DFT results

* Zn2P2Se6 (P-31m): r²SCAN+rVV10 m*_DOS,e 0.21 m_0, lightest principal electron mass 0.15 m_0, electron effective mass in the heaviest direction 0.45 m_0, energy of the next band above the CBM at the same k-point, relative to the CBM 1.17 eV, hole density-of-states effective mass 1.04 m_0, lowest hole effective mass in any crystal direction 0.42 m_0
* orthorhombic CuHgSCl (Pmc21): r²SCAN+D4 m*_DOS,e 0.35 m_0, minimum interband spacing to the next-higher band over near-edge electron states 0.69 eV, lightest principal electron mass 0.28 m_0, electron effective mass in the heaviest direction 0.56 m_0, energy of the next band above the CBM at the same k-point, relative to the CBM 0.79 eV, hole density-of-states effective mass 4.08 m_0
* trigonal LiAlP2Se6 (P312): r2SCAN m*_DOS,e 1.61 m_0, lightest principal electron mass 0.57 m_0, electron effective mass in the heaviest direction 2.20 m_0, energy of the next band above the CBM at the same k-point, relative to the CBM 0.09 eV, hole density-of-states effective mass 2.74 m_0, lowest hole effective mass in any crystal direction 1.06 m_0
* LiZnP (F-43m): r2SCAN m*_DOS,e 0.73 m_0, lightest principal electron mass 0.33 m_0, electron effective mass in the heaviest direction 0.33 m_0, energy of the next band above the CBM at the same k-point, relative to the CBM 1.21 eV, hole density-of-states effective mass 1.36 m_0, lowest hole effective mass in any crystal direction 0.38 m_0
* trigonal Na3Ge3AsP2 (P3m1): r2SCAN m*_DOS,e 0.96 m_0, lightest principal electron mass 0.233 m_0, electron effective mass in the heaviest direction 0.462 m_0, energy of the next band above the CBM at the same k-point, relative to the CBM 0.74 eV, hole density-of-states effective mass 3.463 m_0, lowest hole effective mass in any crystal direction 0.17 m_0
* orthorhombic PbSe (Cmcm): r²SCAN+rVV10 m*_DOS,e 1.00 m_0, lightest principal electron mass 0.11 m_0, electron effective mass in the heaviest direction 0.44 m_0, energy of the next band above the CBM at the same k-point, relative to the CBM 2.26 eV, hole density-of-states effective mass 0.81 m_0, lowest hole effective mass in any crystal direction 0.15 m_0 [experiment: PbSe (Fm-3m): hole mass = 0.34 m_e (300 K); PbSe (NaCl type, Fm-3m): electron mass = 0.3 m_e (300 K, density-of-states)]
* orthorhombic Li4CuCl5 (Cmmm): r²SCAN+rVV10 m*_DOS,e 0.54 m_0, lightest principal electron mass 0.40 m_0, electron effective mass in the heaviest direction 1.09 m_0, energy of the next band above the CBM at the same k-point, relative to the CBM 1.27 eV, hole density-of-states effective mass 2.56 m_0, lowest hole effective mass in any crystal direction 0.67 m_0
* MgIn2S4 (Fd-3m): r2SCAN m*_DOS,e 0.84 m_0, lightest principal electron mass 0.40 m_0, electron effective mass in the heaviest direction 0.40 m_0, energy of the next band above the CBM at the same k-point, relative to the CBM 0.00 eV, hole density-of-states effective mass 6.40 m_0, lowest hole effective mass in any crystal direction 1.95 m_0
* hexagonal MnS (P63/mmc): r²SCAN+rVV10 m*_DOS,e 1.57 m_0, lightest principal electron mass 0.53 m_0, electron effective mass in the heaviest direction 1.21 m_0, energy of the next band above the CBM at the same k-point, relative to the CBM 1.75 eV, hole density-of-states effective mass 0.82 m_0, lowest hole effective mass in any crystal direction 0.39 m_0
* tetragonal Tl2FeBrF4 (P4/mmm): r2SCAN m*_DOS,e 24.28 m_0, lightest principal electron mass 32.49 m_0, energy of the next band above the CBM at the same k-point, relative to the CBM 0.19 eV, hole density-of-states effective mass 4.98 m_0, lowest hole effective mass in any crystal direction 0.90 m_0, energy separation between the highest and second-highest valence bands at the VBM k-point 0.00 eV
* orthorhombic CsScCdPo3 (Cmcm): r²SCAN+rVV10 m*_DOS,e 2.18 m_0, lightest principal electron mass 0.32 m_0, electron effective mass in the heaviest direction 13.58 m_0, energy of the next band above the CBM at the same k-point, relative to the CBM 0.11 eV, hole density-of-states effective mass 0.53 m_0, lowest hole effective mass in any crystal direction 0.14 m_0
* trigonal In2HfS5 (P-3m1): r²SCAN+rVV10 m*_DOS,e 0.42 m_0, lightest principal electron mass 0.29 m_0, electron effective mass in the heaviest direction 4.63 m_0, energy of the next band above the CBM at the same k-point, relative to the CBM 0.65 eV, hole density-of-states effective mass 4.87 m_0, lowest hole effective mass in any crystal direction 1.64 m_0
* Na2CuAs (Cmcm): r²SCAN+rVV10 m*_DOS,e 0.52 m_0, lightest principal electron mass 0.14 m_0, electron effective mass in the heaviest direction 0.92 m_0, energy of the next band above the CBM at the same k-point, relative to the CBM 0.05 eV, hole density-of-states effective mass 1.18 m_0, lowest hole effective mass in any crystal direction 0.29 m_0
* monoclinic SrCdZnP2 (P21/m): r2SCAN m*_DOS,e 0.50 m_0, lightest principal electron mass 0.14 m_0, electron effective mass in the heaviest direction 2.69 m_0, energy of the next band above the CBM at the same k-point, relative to the CBM 0.54 eV, hole density-of-states effective mass 0.51 m_0, lowest hole effective mass in any crystal direction 0.25 m_0
* cubic Tl2HfCl6 (Fm-3m): r²SCAN+rVV10 m*_DOS,e 5.27 m_0, lightest principal electron mass 2.13 m_0, electron effective mass in the heaviest direction 2.13 m_0, energy of the next band above the CBM at the same k-point, relative to the CBM 0.00 eV, hole density-of-states effective mass 5.60 m_0, lowest hole effective mass in any crystal direction 1.52 m_0
* TlBa2TaO6 (Fm-3m): r2SCAN m*_DOS,e 0.74 m_0, lightest principal electron mass 0.36 m_0, electron effective mass in the heaviest direction 0.36 m_0, energy of the next band above the CBM at the same k-point, relative to the CBM 1.89 eV, hole density-of-states effective mass 8.88 m_0, lowest hole effective mass in any crystal direction 0.77 m_0
* InCrS3 (R3c): r²SCAN+rVV10 m*_DOS,e 2.37 m_0, lightest principal electron mass 1.17 m_0, electron effective mass in the heaviest direction 1.26 m_0, energy of the next band above the CBM at the same k-point, relative to the CBM 0.40 eV, hole density-of-states effective mass 4.28 m_0, lowest hole effective mass in any crystal direction 2.17 m_0
* ilmenite-type CdGeO3: r2SCAN m*_DOS,e 0.23 m_0, lightest principal electron mass 0.22 m_0, electron effective mass in the heaviest direction 0.24 m_0, energy of the next band above the CBM at the same k-point, relative to the CBM 4.30 eV, hole density-of-states effective mass 11.23 m_0, lowest hole effective mass in any crystal direction 2.32 m_0
* TlPb2Nb3O10 (C2/m): r2SCAN m*_DOS,e 1.97 m_0, lightest principal electron mass 1.18 m_0, electron effective mass in the heaviest direction 3.09 m_0, energy of the next band above the CBM at the same k-point, relative to the CBM 0.00 eV, hole density-of-states effective mass 11.44 m_0, lowest hole effective mass in any crystal direction 12.25 m_0
* tetragonal MgHfCr4Ga2 (P4/mmm): r²SCAN+rVV10 m*_DOS,e 3.18 m_0, lightest principal electron mass 1.00 m_0, electron effective mass in the heaviest direction 1.27 m_0, energy of the next band above the CBM at the same k-point, relative to the CBM 0.15 eV, hole density-of-states effective mass 1.44 m_0, lowest hole effective mass in any crystal direction 0.92 m_0
* trigonal WMo2Se6 (P3m1): r²SCAN+D4 m*_DOS,e 2.96 m_0, minimum interband spacing to the next-higher band over near-edge electron states 0.00 eV, lightest principal electron mass 0.68 m_0, electron effective mass in the heaviest direction 1.06 m_0, energy of the next band above the CBM at the same k-point, relative to the CBM 0.44 eV, hole density-of-states effective mass 0.99 m_0
* SiTeSe (Cc): r²SCAN+rVV10 m*_DOS,e 1.15 m_0, lightest principal electron mass 0.48 m_0, electron effective mass in the heaviest direction 0.89 m_0, energy of the next band above the CBM at the same k-point, relative to the CBM 0.12 eV, hole density-of-states effective mass 1.08 m_0, lowest hole effective mass in any crystal direction 0.49 m_0
* rhombohedral CdZnGe2O6 (R3): r2SCAN m*_DOS,e 0.24 m_0, lightest principal electron mass 0.25 m_0, electron effective mass in the heaviest direction 0.25 m_0, energy of the next band above the CBM at the same k-point, relative to the CBM 3.88 eV, hole density-of-states effective mass 15.41 m_0, lowest hole effective mass in any crystal direction 2.49 m_0
* SiI2 (P-3m1): r²SCAN+D4 m*_DOS,e 0.45 m_0, minimum interband spacing to the next-higher band over near-edge electron states 0.36 eV, lightest principal electron mass 0.25 m_0, electron effective mass in the heaviest direction 1.84 m_0, energy of the next band above the CBM at the same k-point, relative to the CBM 0.42 eV, hole density-of-states effective mass 5.13 m_0
* delafossite AgCrO2 (R-3m): r²SCAN+U+rVV10 m*_DOS,e 1.10 m_0, minimum interband spacing to the next-higher band over near-edge electron states 0.63 eV, lightest principal electron mass 0.41 m_0, electron effective mass in the heaviest direction 1.95 m_0, energy of the next band above the CBM at the same k-point, relative to the CBM 1.06 eV, hole density-of-states effective mass 2.65 m_0
* NiAs-type MgS (P63/mmc): r²SCAN+rVV10 m*_DOS,e 0.77 m_0, lightest principal electron mass 0.32 m_0, electron effective mass in the heaviest direction 0.53 m_0, energy of the next band above the CBM at the same k-point, relative to the CBM 4.00 eV, hole density-of-states effective mass 2.85 m_0, lowest hole effective mass in any crystal direction 1.21 m_0
* trigonal NaMnCrBr6 (P312): r²SCAN+U+rVV10 m*_DOS,e 2.30 m_0, minimum interband spacing to the next-higher band over near-edge electron states 0.16 eV, lightest principal electron mass 0.93 m_0, electron effective mass in the heaviest direction 1.93 m_0, energy of the next band above the CBM at the same k-point, relative to the CBM 0.17 eV, hole density-of-states effective mass 4.89 m_0
* monoclinic As2Te3 (P21/c): r2SCAN m*_DOS,e 2.35 m_0, lightest principal electron mass 0.49 m_0, electron effective mass in the heaviest direction 1.06 m_0, energy of the next band above the CBM at the same k-point, relative to the CBM 0.46 eV, hole density-of-states effective mass 1.85 m_0, lowest hole effective mass in any crystal direction 0.28 m_0 [experiment: electron mass = 0.36 m_e (density-of-states), hole mass = 0.5 m_e (monoclinic, density-of-states)]
* tetragonal CsZn4P3 (P4/mmm): r2SCAN m*_DOS,e 0.60 m_0, lightest principal electron mass 0.17 m_0, electron effective mass in the heaviest direction 28.06 m_0, energy of the next band above the CBM at the same k-point, relative to the CBM 1.17 eV, hole density-of-states effective mass 1.84 m_0, lowest hole effective mass in any crystal direction 0.46 m_0
* rutile SnO2: r2SCAN m*_DOS,e 0.22 m_0, lightest principal electron mass 0.20 m_0, electron effective mass in the heaviest direction 0.24 m_0, energy of the next band above the CBM at the same k-point, relative to the CBM 5.00 eV, hole density-of-states effective mass 1.52 m_0, lowest hole effective mass in any crystal direction 1.45 m_0 [experiment: electron mass = 0.3 m_e (density-of-states)]
* orthorhombic FrPb2Ta3O10 (Amm2): r2SCAN m*_DOS,e 1.69 m_0, lightest principal electron mass 0.41 m_0, energy of the next band above the CBM at the same k-point, relative to the CBM 0.00 eV, hole density-of-states effective mass 1.85 m_0, lowest hole effective mass in any crystal direction 0.56 m_0, mh* along the heaviest direction 35.53 m_0
* CrTeI (I41md): r²SCAN+rVV10 m*_DOS,e 0.99 m_0, lightest principal electron mass 0.57 m_0, electron effective mass in the heaviest direction 0.75 m_0, energy of the next band above the CBM at the same k-point, relative to the CBM 0.02 eV, hole density-of-states effective mass 1.44 m_0, lowest hole effective mass in any crystal direction 1.10 m_0